Computed values

| Compound | Space group | Case | experimental value | Method | Remark | Result |
|---|---|---|---|---|---|---|
| hexagonal SrRh6Ge3Si | P-6m2 | neutral Si self-interstitial (Si_i), 33-atom cell, from the pure elements | - | mBEEF | doubtful: it includes the strain energy of another functional's geometry | formation enthalpy 2.21 eV |
| monoclinic Sr2Ta2O7 | C2/m | Cl replacing O (ClO) (3-fold site), 1 in 21 | - | optB86b-vdW | - | total magnetization of the cell 1.002 Bohr magnetons |
| orthorhombic Bi2TeO5 | Aem2 | Al replacing Te (AlTe), 1 in 4 | - | DFT-r2SCAN | - | total magnetization of the cell 1 Bohr magnetons; largest on-site spin moment 0.227 Bohr magnetons |
| KCrS2 | R3m | - | KCrS2 (R-3m): ordered moment 3.04 μB (for Cr, powder neutron diffraction) | r2SCAN+rVV10 | - | largest on-site spin moment 2.953 Bohr magnetons |
| tetragonal ScCoFeGe2 | I-4m2 | Zn replacing Fe (ZnFe), 1 in 5 | - | DFT-r2SCAN | - | D(E) averaged from about 0.4 eV below to about 0.4 eV above EF 0.649 states/eV per atom |
| V2Fe3Si | P63/mmc | (10-10) surface, 12.0 Å film | - | DFT-r2SCAN | doubtful | magnetic moment 0.87 Bohr magnetons per atom |
| Mg3Ge2 | P43212 | (101) surface, 9.9 Å film | - | r2SCAN+SOC | - | D(E) averaged from about 0.2 eV below to about 0.2 eV above EF 0.216 states/eV per atom |
| orthorhombic Mg2RhIn3 | Pmma | neutral Mg self-interstitial (Mg_i), 24-atom cell, from the pure elements | - | DFT-HSE06 | doubtful: it includes the strain energy of another functional's geometry | formation enthalpy 1.40 eV |
| černýite (Cu2CdSnS4) | - | Pd replacing Cu (PdCu), 1 in 8 | - | DFT-PBEsol | doubtful | total magnetization of the cell 0.323 Bohr magnetons; largest on-site spin moment 0.114 Bohr magnetons |
| trigonal Hf2VS4Se2 | P-3m1 | - | - | r2SCAN+D3(BJ) | - | D(E) averaged from about 0.4 eV below to about 0.4 eV above EF 0.227 states/eV per atom; spin polarization near EF 78.83 %; largest on-site spin moment 1.375 Bohr magnetons |
| tetragonal CaMnRhP2 | I-4m2 | - | - | DFT-PBEsol | - | formation enthalpy -0.97 eV/atom |
| trigonal Ta2WMoC4 | P3m1 | Nb replacing Ta (NbTa) (site 1 of 2), 1 in 8 | - | vdW-DF3-opt2 | - | D(E) averaged from about 0.4 eV below to about 0.4 eV above EF 0.494 states/eV per atom |
| orthorhombic Mg5SSe4(010) slab | Immm | 10.8 Å film | - | r2SCAN+D3(BJ) | - | calculated Eg^dir 2.995 eV |
| monoclinic InGa2Bi3 | P2/m | - | - | r2SCAN-L | - | D(E) averaged from about 0.4 eV below to about 0.4 eV above EF 0.499 states/eV per atom |
| orthorhombic PtAu4Ag | Cmc21 | - | - | DFT-r2SCAN | - | lattice parameter a 2.877 angstrom; unit-cell parameter b 14.87 angstrom; c 9.571 angstrom |
| tetragonal Hf3Ge2 | P4/mbm | Na replacing Hf (NaHf) (4-fold site), 1 in 18 | - | DFT-r2SCAN | - | D(E) averaged from about 0.4 eV below to about 0.4 eV above EF 0.537 states/eV per atom |
| Cu2O | Cmcm | (100) surface, 7.4 Å film | - | MACE-MPA-0 (machine-learned potential) | - | specific surface energy 0.36 J m-2 |
| orthorhombic AgPSe(100) slab | Pnma | 18.4 Å film | - | DFT (LDA) | - | calculated E_gap 0.00 eV |
| trigonal CsPbTlBr6 | P312 | - | - | DFT-r2SCAN | doubtful | harmonic mean of the directional hole effective masses 9.091 m_0 |
| Hf4ZnInC2 | P-6m2 | neutral Hf-on-Zn antisite, 32-atom cell, from the pure elements | - | BEEF-vdW | doubtful: it includes the strain energy of another functional's geometry | formation enthalpy 0.58 eV |
| orthorhombic CaSnO3 | - | Pb replacing Sn (PbSn), 1 in 8 | - | DFT-HSE06 | - | lattice parameter a 5.700 angstrom; unit-cell parameter b 7.921 angstrom; c 5.528 angstrom; ⟨d⟩ from the doped site to its 6 NNs 2.138 angstrom; relative change in volume per atom 1.196 % |
| triclinic CdGe2O5 | P-1 | Bi replacing Cd (BiCd), 1 in 4 | - | DFT-HSE06 | - | calculated largest Eg near the Fermi energy 3.570 eV; calculated highest occupied to lowest unoccupied eigenvalue gap 0.000 eV |
| β-MoSi2 | P6222 | Na replacing Si (NaSi), 1 in 18 | - | DFT-HSE06 | doubtful: it includes the strain energy of another functional's geometry | substitution energy 3.42 eV |
| cubic HfPtCuIn | F-43m | - | - | DFT-r2SCAN | - | lattice parameter a 6.475 angstrom |
| orthorhombic HfCrSi(010) slab | Pnma | 3.4 Å film | - | r2SCAN+rVV10 | - | work function 4.03 eV |
| Ta2W5 | R-3m | (0001) surface, 19.3 Å film | - | EAM (force field) | - | specific surface energy 3.10 J m-2 |
| Cd3Ga2HfO8 | P1 | Al substituting for Cd (site 3 of 3), 1 in 6 | - | DFT-PBEsol | doubtful: it relaxed to a cell whose proportions differ from the given one's by over 8% | substitution energy -4.21 eV |
| orthorhombic CaSc2O4 | Cmcm | Y replacing Ca (YCa), 1 in 6 | - | PET-OMAD-S (machine-learned potential) | - | substitution energy -0.87 eV |
| cubic CoNiAs(110) slab | F-43m | 3.8 Å film | - | vdW-DF3-opt1 | - | work function 4.94 eV |
| hexagonal MgTi4InN2 | P-6m2 | - | - | SevenNet-0 (machine-learned potential) | - | mean atomic volume 14.7 A^3/atom |
| ScAgTe2 | P-421m | (001) surface, 18.2 Å film | - | mBEEF | - | IP 5.19 eV |
| trigonal CoAuIn3(11-20) slab | P3m1 | 4.5 Å film | - | HISS | - | calculated E_gap 0.00 eV |